crystal	space group	functional	remark	energy of formation [eV/atom]
Pt3TiS3Se5	Cm, #8	r2SCAN+D3(BJ)	-	-0.67
SnAlZn2Ba	I4mm, #107	r2SCAN+D3(BJ)+SOC	-	-0.37
Rb3HCl2	P-3m1, #164	DFT-PBEsol	-	-1.37
Sc3Ga4Ge2	P-62m	r2SCAN+SOC	doubtful: it includes the strain energy of another functional's geometry	-0.56
YbAu3	Pmmn	r2SCAN-L	doubtful: it includes the strain energy of another functional's geometry	-0.74
Au2CaBaAs2	P-3m1, #164	optB88-vdW	doubtful: it includes the strain energy of another functional's geometry	-0.93
HgCd2MgSe4	I-42m, #121	vdW-DF3-opt1	doubtful: it includes the strain energy of another functional's geometry	-0.66
Ga2Rh2Y	P4/nmm, #129	DFT-HSE06	doubtful: it includes the strain energy of another functional's geometry	-1.00
NiPd3Ge4	Cc	r2SCAN+rVV10	doubtful: it includes the strain energy of another functional's geometry	-0.37
GaIn2BNP3	P1, #1	MACE-MPA-0 (machine-learned potential)	-	-0.10
HgZnBe2S4	Pm, #6	DFT-PBEsol	-	-0.75
Ag3Y3Cd4Mg2	Imm2, #44	DFT (LDA)	doubtful: it includes the strain energy of another functional's geometry	-0.31
Hg2Cd3S2Te3	R3m, #160	DFT-PBEsol	-	-0.32
Ni3Ir3Zr2	Pmmm, #47	DFT-r2SCAN	-	-0.60
Hf5MgN6	C2/m, #12	PET-OMAD-S (machine-learned potential)	-	-1.84
SnCa2Te3	P-3m1, #164	PET-OMAD-S (machine-learned potential)	-	-1.17